crystal; space group; system; method; electron affinity [eV]
rhombohedral CrCl3; R-3; sheet, 2 layers; vdW-DF-cx; 4.95
InAl₃PAs₃(112̄0) surface; R3m; 10.1 Å slab; r²SCAN; 4.32